DFT results

| Formula | Space group | Case | observed | Method | Remark | Result |
|---|---|---|---|---|---|---|
| RuIrPd(11-20) surface | No. 156 | thickness t = 4.1 Å | - | r2SCAN+SOC | - | mean density of states in a window of roughly ±0.2 eV centred on E_F 1.385 states/eV per atom |
| Mg2STe(110) surface | No. 122 | thickness t = 10.7 Å | - | HISS | doubtful: it includes the strain energy of another functional's geometry | surface energy σ 0.49 J/m^2 |
| ZnMn3O7 | No. 148 | - | - | HSE | not the ground state | computed maximum bandgap in the neighbourhood of the Fermi energy 3.566 eV; computed highest occupied to lowest unoccupied eigenvalue gap 3.566 eV; maximum site-projected spin moment 2.733 μB |
| LiH2AsOF6 | No. 74 | neutral missing lithium atom (v_Li), supercell size: 44 atoms | - | HSE | doubtful: differences from other cells or methods may come from unequal k-meshes, smearings or other settings | maximum site-projected spin moment 0.220 μB |
| L12 TiPd3(311) surface | - | thickness t = 7.0 Å | - | GGA-PBEsol | - | surface energy σ 2.24 J/m^2 |
| beta-OsP4 | P-1 | (001) surface, 18.7 Å film | - | r²SCAN | - | IP 5.30 eV |
| TaW3Mo4 | No. 71 | - | - | GGA-PBEsol | - | ΔH_f -0.06 eV per atom |
| TaTe4 | C2/c | Pd substituting for Ta, 1 in 6 | - | r²SCAN | doubtful | substitution energy E_sub 1.53 eV |
| CoNi2Ga6 | No. 164 | - | - | HSE | doubtful: it includes the strain energy of another functional's geometry | ΔH_f -0.22 eV per atom |
| γ-VH2 | Fm-3m | neutral H vacancy, 24-atom cell, V-rich | - | GGA-PBEsol | - | formation enthalpy 0.10 eV |
| Hf2Sb | No. 139 | substitutional silicon on the antimony site (Si_Sb), substituted fraction x = 1/16 | - | r²SCAN | - | mean density of states in a window of roughly ±0.4 eV centred on E_F 0.656 states/eV per atom |
| Hg2SiS4(100) surface | No. 121 | thickness t = 8.7 Å | - | GGA-PBEsol | - | electron affinity 4.45 eV |
| iron tetranitride (FeN4) | No. 2 | (110) surface plane, thickness t = 3.6 Å | - | GGA-PBEsol | - | vacuum work function 5.08 eV |
| SrPt3Ga2 | No. 191 | - | - | TM | - | mean density of states in a window of roughly ±0.4 eV centred on E_F 0.291 states/eV per atom |
| HP-bismuth(III) oxide | - | substitutional palladium on the bismuth site (Pd_Bi) (5-fold site), dopant: Pd, 12.5% | - | DFT-LDA | - | cell spin magnetic moment 1 μB; maximum site-projected spin moment 0.482 μB |
| Ba2MgAg2 | P4/mbm | Al substituting for Mg, 1 in 6 | - | DFT-LDA | - | mean density of states in a window of roughly ±0.4 eV centred on E_F 0.662 states/eV per atom |
| Fe2Al | I41/amd | (110) surface, 6.3 Å film | - | HISS | - | computed band gap 0.00 eV |
| Ta2Co | No. 140 | substitutional germanium on the cobalt site (Ge_Co), substituted fraction x = 1/8 | - | r²SCAN | - | mean density of states in a window of roughly ±0.4 eV centred on E_F 0.877 states/eV per atom |
| TaIrCoAl | No. 99 | substitutional niobium on the tantalum site (Nb_Ta), substituted fraction x = 1/8 | - | TM | doubtful: it includes the strain energy of another functional's geometry | substitution energy E_sub 0.07 eV |
| VMo2(010) surface | No. 63 | thickness t = 6.5 Å | - | r2SCAN+D3(BJ) | - | vacuum work function 4.70 eV |
| Ba2SrWO6 | No. 12 | substitutional selenium on the oxygen site (Se_O) (5-fold site), substituted fraction x = 1/24 | - | HSE03 | - | computed maximum bandgap in the neighbourhood of the Fermi energy 3.425 eV; computed highest occupied to lowest unoccupied eigenvalue gap 3.425 eV |
| Fe2Ni | No. 62 | - | - | r²SCAN | - | average volume per atom 11.4 A^3/atom |
| Hf2TiTe6 | - | 2D sheet | - | SOGGA | - | vacuum work function 4.88 eV |
| MoRh | P4/mmm | - | MoRh (phase not stated): band gap = 0 eV (a metal, no gap) | DFT-LDA | - | computed band gap 0.00 eV |